crystal & system & theory & remark & initial-state O 1s core-level binding energy shift relative to the O average in the defect-free film [eV] & O 1s binding energy shift without final-state effects, relative to the same atom in the absence of the defect [eV] \\
\hline
low-density a-InGaZnO₄ (ρ = 5.53 g/cm³) & O atom (bonded to 3 In; 2.77 Å from the defect) at an O vacancy holding one H (charge +1; as H on metal; the missing O was bonded to 3 In and 1 Ga; nearest metals Ga at 1.9 Å, In at 2.5 Å, In at 2.5 Å, In at 2.6 Å and Ga at 3.3 Å) & DFT (r2SCAN) & not checked against measurements; a learned potential made the glass; without the cell's charged background, about 0.2 eV higher per unit of positive charge; with the core hole its sign may differ & 0.05 & 0.30 \\
In-Ga-Zn oxide (amorphous, 2:1:1 metal atomic ratio) & O atom (bonded to 1 In and 3 Ga; 2.77 Å from the defect) at an O vacancy holding one H (charge +1; as H on metal; the missing O was bonded to 2 Ga and 1 Zn; nearest metals Ga at 1.9 Å, Zn at 1.9 Å, Ga at 2.4 Å, Ga at 2.4 Å and Ga at 3.4 Å) & DFT (r2SCAN) & not checked against measurements; a learned potential made the glass; without the cell's charged background, about 0.2 eV higher per unit of positive charge; with the core hole its sign may differ & 0.16 & 0.13 \\
In-Ga-Zn oxide (amorphous, 5:1:3 metal atomic ratio) & O atom (bonded to 4 In; 2.29 Å from the defect) at interstitial H (charge -1; as H on metal; nearest metals In at 1.9 Å, In at 1.9 Å, In at 2.5 Å, In at 2.8 Å and Zn at 3.3 Å) & DFT (r2SCAN) & not checked against measurements; a learned potential made the glass; usually not the lowest form at this charge; without the cell's charged background, about 0.2 eV higher per unit of positive charge; with the core hole its sign may differ & -0.36 & -0.45 \\
amorphous In-Ga-Zn oxide (In:Ga:Zn = 5:1:6) & O atom (bonded to 1 In, 1 Ga and 1 Zn; 2.60 Å from the defect) at interstitial H (charge -1; as a hydroxyl; nearest metals Zn at 2.4 Å, Ga at 2.5 Å, Zn at 2.6 Å, In at 2.8 Å and In at 3.0 Å) & DFT (r2SCAN) & not checked against measurements; a learned potential made the glass; it may ionize in a larger cell; metals trap two of the electrons, and in HSE06 such forms are almost never as stable as charge +1; without the cell's charged background, about 0.2 eV higher per unit of positive charge; with the core hole its sign may differ & 0.35 & -0.09 \\
In-Ga-Zn oxide (amorphous, 1:1:2 metal atomic ratio) & O atom (bonded to 1 In, 1 Ga and 1 Zn; 2.85 Å from the defect) at interstitial H (charge -1; as H on metal; nearest metals Ga at 1.6 Å, Zn at 2.1 Å, Zn at 3.0 Å, In at 3.2 Å and Zn at 3.3 Å) & DFT (r2SCAN) & not checked against measurements; a learned potential made the glass; usually not the lowest form at this charge; includes a lasting rearrangement of the glass; without the cell's charged background, about 0.2 eV higher per unit of positive charge; with the core hole its sign may differ & -0.24 & 0.10 \\
non-crystalline In-Zn oxide of metal composition In:Zn = 1:5 & O atom (bonded to 4 Zn; 3.25 Å from the defect) at an O vacancy holding two H (charge +2; as one H on metal and a hydroxyl; the missing O was bonded to 3 In; nearest metals In at 2.1 Å, In at 2.2 Å, In at 2.9 Å, Zn at 3.5 Å and In at 3.6 Å) & DFT (r2SCAN) & not checked against measurements; a learned potential made the glass; without the cell's charged background, about 0.2 eV higher per unit of positive charge; with the core hole its sign may differ & 0.22 & 0.15 \\
amorphous-phase Ga₂O₃ & O atom (bonded to 3 Ga; 3.59 Å from the defect) at an O vacancy holding two H (charge 0; as two H on metals; the missing O was bonded to 3 Ga; nearest metals Ga at 1.8 Å, Ga at 1.8 Å, Ga at 2.5 Å, Ga at 3.1 Å and Ga at 3.5 Å) & DFT (r2SCAN) & not checked against measurements; a learned potential made the glass; with the core hole its sign may differ & -0.07 & 0.10 \\
non-crystalline In-Ga oxide of metal composition In:Ga = 1:1 & O atom (bonded to 1 In and 3 Ga; 3.73 Å from the defect) at interstitial H (charge -1; as a hydroxyl; nearest metals Ga at 2.4 Å, Ga at 2.5 Å, Ga at 2.5 Å, Ga at 2.8 Å and In at 2.9 Å) & DFT (r2SCAN) & not checked against measurements; a learned potential made the glass; it may ionize in a larger cell; metals trap two of the electrons, and in HSE06 such forms are almost never as stable as charge +1; includes a lasting rearrangement of the glass; without the cell's charged background, about 0.2 eV higher per unit of positive charge; with the core hole its sign may differ & 0.03 & 0.02 \\
In-Ga-Zn oxide (amorphous, 3:1:2 metal atomic ratio) & O atom (of a hydroxyl; neighbours Zn at 1.97 Å (which has 3 O), In at 2.15 Å (6 O), In at 2.35 Å (5 O); H at 1.024 Å; 1.02 Å from the defect) at an O vacancy holding two H (charge +2; as one H on metal and a hydroxyl; the missing O was bonded to 1 In, 1 Ga and 2 Zn; nearest metals Zn at 1.7 Å, Ga at 2.0 Å, Zn at 2.1 Å, In at 3.0 Å and Ga at 3.4 Å) & DFT (r2SCAN) & not checked against measurements; a learned potential made the glass; includes a lasting rearrangement of the glass; without the cell's charged background, about 0.2 eV higher per unit of positive charge; with the core hole its sign may differ & 0.60 & 1.15 \\
In-Ga-Zn oxide (amorphous, 2:1:3 metal atomic ratio) & O atom (bonded to 2 In and 3 Zn; to 2 In and 2 Zn without the defect; 3.07 Å from the defect) at an O vacancy holding two H (charge 0; as two H on metals; the missing O was bonded to 1 In and 2 Zn; nearest metals Zn at 2.2 Å, In at 2.2 Å, Zn at 2.4 Å, In at 2.9 Å and Zn at 3.2 Å) & DFT (r2SCAN) & not checked against measurements; a learned potential made the glass; with the core hole its sign may differ & 0.35 & -0.10 \\
amorphous In-Ga-Zn oxide (In:Ga:Zn = 1:3:2) & O atom (bonded to 2 Ga and 1 Zn; 3.39 Å from the defect) at interstitial H (charge -1; as H on metal; nearest metals Zn at 1.8 Å, In at 1.8 Å, Ga at 2.6 Å, Zn at 2.9 Å and Zn at 3.0 Å) & DFT (r2SCAN) & not checked against measurements; a learned potential made the glass; usually not the lowest form at this charge; without the cell's charged background, about 0.2 eV higher per unit of positive charge; with the core hole its sign may differ & 0.01 & -0.18 \\
In-Ga-Zn oxide (amorphous, 10:1:1 metal atomic ratio) & O atom (bonded to 2 In and 1 Ga; to 3 In and 1 Ga without the defect; 2.27 Å from the defect) at an O vacancy (charge 0; the missing O was bonded to 2 In and 1 Ga; nearest metals In at 1.7 Å, In at 1.8 Å, Ga at 2.2 Å, In at 3.6 Å and Zn at 3.8 Å) & DFT (r2SCAN) & not checked against measurements; a learned potential made the glass; it may ionize in a larger cell; with the core hole its sign may differ & 0.40 & 0.24 \\
In-Ga-Zn oxide (amorphous, 1:1:4 metal atomic ratio) & O atom (bonded to 2 Ga and 1 Zn; 3.65 Å from the defect) at interstitial H (charge -1; as H on metal; nearest metals Ga at 1.5 Å, In at 2.3 Å, Zn at 2.5 Å, Zn at 2.5 Å and Zn at 3.1 Å) & DFT (r2SCAN) & not checked against measurements; a learned potential made the glass; usually not the lowest form at this charge; includes a lasting rearrangement of the glass; without the cell's charged background, about 0.2 eV higher per unit of positive charge; with the core hole its sign may differ & 0.34 & -0.08 \\
In-Ga-Zn oxide (amorphous, 1:2:1 metal atomic ratio) & O atom (bonded to 1 Ga and 3 Zn; 3.53 Å from the defect) at an O vacancy (charge +2; the missing O was bonded to 1 In, 2 Ga and 1 Zn; nearest metals Ga at 2.4 Å, Zn at 2.5 Å, In at 2.5 Å, Ga at 2.8 Å and Ga at 3.6 Å) & DFT (r2SCAN) & not checked against measurements; a learned potential made the glass; without the cell's charged background, about 0.2 eV higher per unit of positive charge; with the core hole its sign may differ & 0.03 & 0.29 \\
non-crystalline In-Zn oxide of metal composition In:Zn = 1:1 & O atom (bonded to 3 In and 1 Zn; 2.84 Å from the defect) at an O vacancy (charge +2; the missing O was bonded to 1 In and 3 Zn; nearest metals Zn at 2.3 Å, Zn at 2.3 Å, Zn at 2.5 Å, In at 2.5 Å and Zn at 3.0 Å) & DFT (r2SCAN) & not checked against measurements; a learned potential made the glass; without the cell's charged background, about 0.2 eV higher per unit of positive charge; with the core hole its sign may differ & -0.09 & 0.53 \\
In-Ga-Zn oxide (amorphous, 2:2:1 metal atomic ratio) & O atom (bonded to 2 In and 1 Ga; 2.78 Å from the defect) at interstitial H (charge -1; as H on metal; nearest metals Ga at 1.6 Å, Ga at 2.4 Å, Zn at 2.5 Å, Zn at 3.0 Å and In at 3.5 Å) & DFT (r2SCAN) & not checked against measurements; a learned potential made the glass; usually not the lowest form at this charge; includes a lasting rearrangement of the glass; without the cell's charged background, about 0.2 eV higher per unit of positive charge; with the core hole its sign may differ & -0.07 & 0.15 \\